Simulation summary

formula	space group	case	method	remark	result
amorphous InGaO_x (In/Ga = 1/5)	-	O atom (bonded to 3 Ga; 2.92 Å from the defect) at an O vacancy (charge 0; the missing O was bonded to 1 In and 2 Ga; nearest metals Ga at 1.3 Å, Ga at 1.8 Å, In at 2.4 Å, Ga at 3.3 Å and Ga at 3.6 Å)	HSE06 on r²SCAN geometries	such values missed their lab check; a learned potential made the glass	C_Q(¹⁷O) 5.86 MHz
4H-SiC(0001), with one OH on each top Si atom	-	recoil ejection of H from the surface, momentum imparted along the outward normal to the topmost atom, H, held to the surface by 1 H-O bond, 0.98 nm² surface cell at 0 K	RPBE on r²SCAN geometries	not checked against measurements	energy to remove a neutral H atom to infinity without relaxation 4.97 eV
combined attack of H3PO4(aq) and H3O⁺(aq) that cleaves the Si–N bond in silicon nitride modeled as the cluster Si(NH2)2(OH)-N(SiH3)2	-	with 3 extra water molecules treated explicitly, 1 mol L⁻¹ preassembled etchant, via an associative pathway	B3LYP-D4/C-PCM	this method missed its lab check; probably overstates the barrier, as another protonated group would leave first; ωB97M-V's Si-N barriers are far below those from measured etch rates	increase in Gibbs energy at 25 °C across the pair of points setting the barrier in ωB97M-V 63.6 kJ mol⁻¹
hydroxylated m-HfO2(-111) (2.3 terminal OH nm⁻², 2.3 bridging OH nm⁻²)	-	reaction Cr(CO)6 → Cr(CO)5* + CO (neutral ligand's displacement), lateral cell area of 1.31 nm²	HSE06-D3(BJ)//r²SCAN+rVV10	not checked against measurements; a more strongly bound state lies off this path; the barrier may be largely the molecule's release from another site	barrier height referenced to the adsorbed state 1.58 eV; overall activation energy, largest rise from any state to a later one, with desorption included 1.58 eV
shorted capacitor of tetragonal (P42/nmc) ZrO2 (100) between O-ended RuO2(100) electrodes	-	8 cation planes thick, clamped to the polar phase's lattice, pseudocubic indices, fourfold axis in the plane along the polar phase's long axis, rutile RuO2 strained to fit the film, single domain	PBEsol on r²SCAN+rVV10 geometries	not checked against measurements; an electrode reconstructed; an interface reacted; sensitive to spin	magnitude of E⊥ in the film 0.1 MV/cm
the reaction Cu(hfac)(vtms)* → Cu(CF3C(O)CC(CF3)O)(vtms)* + H* on Al-terminated θ-CuAl2(001) precovered with 5.5 C2H5 per nm²	-	1.83 nm² cell, hfac: hexafluoroacetylacetonate, vtms: vinyltrimethylsilane, SiC5H12	RPBE//rev-vdW-DF2	the surface itself rearranges; the layer rearranges into a higher form than its reference, and a lower one may exist; it binds differently on the clean surface	ΔETS relative to the clean surface (gas-phase reference for both) 5.69 eV
HfSiO4	I41/amd	P on Si's site next to P on Si's site, charge +1, spin 1/2, about C1 symmetry, nucleus: P with 4 O at 1.54 Å, part of the defect, 3.47 Å from the atom with the most spin	HSE	this charge is never the stable one; the isotropic part lacks core polarization	weakest principal phosphorus-31 hyperfine coupling 0.28 MHz; intermediate-magnitude principal value of the ³¹P hyperfine tensor -1.68 MHz; ³¹P HFC Azz (principal value of largest magnitude) -2.15 MHz
the aqueous cleavage of the Si-Cl bond of Si(SiH3)3-Cl (a cluster model of silicon after a halogen's etch) by F⁻	-	6 further explicit waters, etchant at 1 mol/L, associative path	ωB97M-V/SMD//B3LYP-D4	this method missed its lab check; no saddle was found, so a constrained structure stands in for it	electronic energy change from the isolated reactants to transition state 2 (Si-Cl bond dissociation) -80.5 kJ mol⁻¹
the aqueous oxidation of the Si-Ge bond of SiH(GeH3)(OH)-GeH3 (a cluster model of SiGe) by H2O2 with HCl	-	3 further explicit waters, etchant at 1 mol/L, its parts already together, multistep oxidation	PBE0-D3(BJ)/SMD//B3LYP-D4	this method missed its lab check	ΔG of the reactant complex vs. separated reactants (25 °C) 12.2 kJ mol⁻¹; Gibbs energy of activation for TS1 measured from the separated reactants (Si-O formation and H transfer, 25 °C) 46.7 kJ mol⁻¹; G_rel of the intermediate (adduct, 25 °C, separated reactants as reference) 43.9 kJ mol⁻¹; relative Gibbs energy of TS2 at 25 °C (forming Ge–O, breaking Si–Ge and O–O, transferring H, separated reactants = 0) 81.4 kJ mol⁻¹; ΔG(separated reactants → product complex) at 25 °C -433.0 kJ mol⁻¹
bare Pt(111)	-	ordered monolayer of the alcohol C12H26O (R-OH → RO* + ½ H2, R = dodecyl), 3.75 molecules per nm², 1 per cell	rev-vdW-DF2	this kind of calculation missed its lab check; such tilts were far too large	tail-group tilt (from surface normal) 49 °
cubic Dy2O3	-	interstitial Co atom (Co_i)	HSE	a lower state may be missing; a further charge may be stable; this method missed its lab check	q_max (stable charge states) 3 e; lower limit of the stable charge states -1 e
first transition state in the aqueous cleavage of the Si-O bond of Si(OSiH3)2(OH)-OH (a cluster model of SiO2) by two HF	-	3 further explicit waters, etchant at 1 mol/L, its parts already together, associative path; at this point: Si-F forms and H transfer	B3LYP-D4/C-PCM	-	distance between the central Si and the leaving O 1.646 angstrom; absolute value of the imaginary frequency 132 1/cm; Si-F distance (forming bond) 2.136 angstrom; angle θ between the incipient bond and the bond to the leaving group (LG) 83 °
bare GaN(10-10)	-	surface Ga atom (bonded to 3 N, and to O of the adsorbate; level with the adsorbate-free surface's top heavy atom) beside intact adsorbed N2O, coverage 1.01 per nm²	HSE06 ΔSCF on r²SCAN+rVV10 geometries	its lab check passed, but had no case like this	binding energy offset of the gallium 2p3/2 photoemission peak from the substrate's own peak 0.49 eV
amorphous phase of In-Ga-Zn-O with 1:3:6 cation stoichiometry	-	O atom (bonded to 1 In, 1 Ga and 1 Zn; 3.11 Å from the defect) at an O vacancy with one H 2.4 Å away (charge -1; as H on metal; the missing O was bonded to 2 In, 1 Ga and 1 Zn; the metals nearest to the vacant site are In at 1.7 Å, Ga at 1.9 Å, Zn at 2.3 Å, In at 2.6 Å and Zn at 3.4 Å)	r²SCAN	such values missed their lab check; a learned potential made the glass; it may ionize in a larger cell; metals trap two of the electrons, and in HSE06 such forms are almost never as stable as charge +1	C_Q(¹⁷O) 4.93 MHz; EFG asymmetry parameter η 0.44
Al	Fm-3m	S migration by the interstitial mechanism, under 1 bar of S2, as if the solution stayed dilute and no compound formed	r²SCAN+rVV10 + harmonic transition-state theory on rescaled r²SCAN geometries and vibrations	not checked against measurements; the barrier differs much at the rougher settings that chose the path	log10 P (permeability in atoms/m/s, T = 100 °C) -6.5; log10 P (permeability in atoms/m/s, T = 400 °C) 4.3; log10 P (permeability in atoms/m/s, T = 800 °C) 9.4
cadmium-doped InSb (F-43m) with a dopant concentration of 9.0×10²⁰ atoms/cm³ (6.25% of the indium replaced)	-	neutral dopant repeated periodically, cell clamped at the dopant-free r2SCAN+rVV10 lattice, SO coupling ignored	TASK on r²SCAN geometries	not checked against measurements	VBM shift upon doping, with host-core alignment 0.109 eV; spectral weight PKm(k) of the valence band edge state 98 %; cadmium character of the valence band edge 2.1 %; shift of the conduction band minimum on doping, referenced to the host atomic cores 0.140 eV; CBM spectral weight 98 %; CBM weight on Cd 2.5 %
layered hexagonal (held flat) AlN with Ca on 2.08% of the cation sites and O on 2.08% of the anion sites	-	stress-free, one quasi-random Al47CaN47O cell	r²SCAN	not checked against measurements	unit-cell edge length a 3.303 angstrom; c 4.168 angstrom
SiH3CH3 adsorbed on Ni/Si-terminated NiSi(111) precovered with 1.9 ethylcyclopentadienyl groups per square nanometre	-	lateral cell area: 1.54 nm²	rev-vdW-DF2	this method missed its lab check on clean surfaces; the clean surface's cell may differ in width; it binds differently on the clean surface	change in adsorbate binding energy from the clean surface (positive = weakened, negative = strengthened) 0.04 eV
gaseous Mg(iPr)2	-	name: diisopropylmagnesium	G0W0@ωB97X-D3(BJ)//ωB97X-D3(BJ)	not checked against measurements	IE of occupied level 2, numbered from the top with degenerate levels merged 9.1 eV; IE of occupied level 3, numbered from the top with degenerate levels merged 11.6 eV; IE of occupied level 4, numbered from the top with degenerate levels merged 11.7 eV; IE of occupied level 5, numbered from the top with degenerate levels merged 13.3 eV; IE of occupied level 6, numbered from the top with degenerate levels merged 13.7 eV; IE of occupied level 7, numbered from the top with degenerate levels merged 14.6 eV
O-substituted InN (P63mc, N-site dopant fraction 2.78%, dopant density 8.9×10²⁰ cm⁻³)	-	periodic neutral impurities, r2SCAN lattice of the undoped host, spin-orbit coupling neglected	HSE06 on r²SCAN geometries	this method missed its lab check	Fermi level position with respect to the valence band edge (EF − Ev) 2.113 eV; energy upshift ΔE of the fundamental absorption edge 1.623 eV; electron conductivity effective mass 0.383 m_0; unscreened plasma energy ħω_p 1.79 eV
bilayer of α-In2Se3-type Al2Se3 (fourfold side down) midway between AbBcA BcCaB and AbBcA CaAbC stacking	-	stacking sequence read from the bottom up, capital letters denote anions	r²SCAN+rVV10	not checked against measurements; rough, as the gap is nearly or fully closed	total energy minus that of the AbBcA BcCaB stacking 14.95 meV per unit cell; interlayer distance between facing atomic planes 3.471 angstrom; ΔV (top vacuum − bottom vacuum) -3818.3 mV
a-SiO2 with a free-OH surface coverage of 1.4 groups/nm²	-	etch step (*O)3Si(OH) + HF(g) → (*O)2SiF(OH) + *OH (HF breaking the Si-O back bond, with a neighbouring group of the surface as the proton's relay), four-coordinate Si site, Si-O = 1.62/1.64/1.64/1.66 Å in the initial state, 1.64 Å bond dissociates, 1.45 nm² periodic cell	HSE06-D3(BJ)//r²SCAN+rVV10 with a ωB97M-V cluster correction	r2SCAN+rVV10 missed its lab check on barriers; one patch of a glass that a learned potential made; one site of one small amorphous model; other bonds change too; the surface is metastable, as it has a lower form	E_act (adsorbed reactants → TS) 1.62 eV; ΔETS vs. isolated reactants 1.05 eV; reverse activation energy 2.11 eV
HfZrO4	Pc	vacancy–La complex (V_O–La_Hf), polar orthorhombic phase, Hf and Zr in alternate (001) planes, charge +2, spin 1/2, on the O site with 2 Hf and 1 Zr at a mean 2.11 Å, about C1 symmetry, nucleus: Zr with 7 O at 2.03 to 2.28 Å, 2.28 Å from the atom with the most spin	DD-PBE0 on HSE06 geometries	the defect's images may have set the spin's place; the isotropic part is numerically unsure by about 3 MHz; the isotropic part lacks core polarization	a_iso(⁹¹Zr) 4.74 MHz
phosphosilicate glass with one P to eight Si (modelled as Si32P4O74)	-	reaction Si-O + H2S → Si-SH + H-O of one molecule with one Si-O bond, at one 1.63 Å bond picked for a low product, with the attacked Si bonded to 4 O, and the leaving O to 2 Si at an angle of 137° to the bond	rev-vdW-DF2 on r²SCAN+rVV10 geometries	not checked against measurements; the glass is a bond-switching model	reactant complex energy with respect to the isolated molecule and the empty glass -0.42 eV
clean Rh(111) surface	-	band of the in-plane vibration of H bonded to three Rh (the higher in wavenumber of 2 such; 2 modes per cell) at the reacting site after the step H2 → H* + H* (H2 dissociates at a bond to H), A_cell = 1.0 nm²	rev-vdW-DF2	such values missed their lab check in r2SCAN+rVV10; the product may have lower forms	mean harmonic wavenumber weighted by IR intensity 790 1/cm
SiH3 adsorbed on Si-terminated IrSi(011) (axes b < a < c) precovered with 8.9 CH3 per nm²	-	lateral cell area: 1.57 nm²	rev-vdW-DF2	this method missed its lab check on clean surfaces; the layer has a lower arrangement that the search missed	ΔE_form (ref. SiH4(g) and H2(g)) -0.79 eV
Cl-substituted 2H-WS2 (P63/mmc, 2.08% of S replaced, N_Cl = 7.7×10²⁰ cm⁻³)	-	bulk layered crystal, periodic neutral dopants, undoped r2SCAN+rVV10 lattice, site symmetry 3m, no SOC	r²SCAN on r²SCAN+rVV10 geometries	not checked against measurements; another form is close in energy, and other methods may prefer it	shift of the lowest split CBM level upon doping -0.188 eV; unfolded spectral weight of the lowest component of the split conduction band minimum 28 %; E(2nd-lowest split CBM level, doped) − E_CBM(undoped) -0.091 eV; spectral weight carried by the second-lowest level arising from the conduction-band-edge splitting 14 %; doping-induced shift of the third-lowest CBM sublevel -0.038 eV; spectral weight of the third-lowest level of the split bottom of the conduction band 27 %
amorphous GaZnO_x (Ga/Zn = 1/1)	-	O atom (bonded to 2 Ga and 1 Zn; 3.10 Å from the defect) at an O vacancy (charge +2; the missing O was bonded to 2 Ga and 2 Zn; nearest metals Ga at 1.8 Å, Ga at 2.0 Å, Zn at 2.1 Å, Zn at 2.6 Å and Zn at 3.4 Å)	r²SCAN	not checked against measurements; a learned potential made the glass; without the cell's charged background, about 0.2 eV higher per unit of positive charge; with the core hole its sign may differ	O 1s binding energy shift in the initial-state approximation, relative to the O mean in the pristine film 0.38 eV; initial-state ΔBE(O 1s) vs. the same atom without the defect 0.24 eV
zinc-blende SiGe	F-43m	Pd substituting for Si (Pd_Si), an ordered alloy, charge +1, spin 1/2, about C3v symmetry, nucleus: Ge with 3 Si at 2.39 Å and 1 Pd at 2.43 Å, with the most spin	PBEsol on HSE06 geometries	sensitive to the k-mesh	net unpaired spin inside the atomic Voronoi polyhedron 0.192 electrons
Ru	Fm-3m	cleavage along the (311) plane, fracture between adjacent planes of atoms initially 1.14 Å apart	r²SCAN	r2SCAN probably overstates the clean faces' magnetism	unrelaxed E_sep (opening δ = 1.4 Å) 4.419 J/m2; unrelaxed E_sep (opening δ = 1.9 Å) 5.441 J/m2; unrelaxed E_sep (opening δ = 2.6 Å) 6.210 J/m2; unrelaxed E_sep (opening δ = 3.6 Å) 6.602 J/m2; rigid separation energy in the large-separation limit 6.734 J/m2
the reaction Si2H6* → SiH3SiH2* + H* on Si-terminated NbSi2(10-12) precovered with 7.8 CH3O per nm²	-	1.53 nm² cell	harmonic transition-state theory on optB88-vdW//rev-vdW-DF2	the same calculation in rev-vdW-DF2 missed its lab check on clean surfaces' barriers; the surface itself rearranges; an adsorbed state may be short-lived; it may split as it lands; the barrier may be far too high, as the top wasn't joined to the reactant; no saddle, as the path falls straight to the products	log10 kf(200 °C) in s⁻¹ -4.0; log10 kf(300 °C) in s⁻¹ -1.7; log10 kf(400 °C) in s⁻¹ 0.0
reaction Ir(CH2CH)(acac)* → Ir(acac)* + CH2CH* on Ir(100)	-	acac: acetylacetonate	rev-vdW-DF2	-	d(Ir–C) at the transition state for the bond being cleaved 2.45 angstrom; abs(ν_imag) at the TS, rigid slab 230 1/cm; Q_ads^TS (Bader, net) -0.08 e; zero-point energy contribution to the forward activation barrier -0.06 eV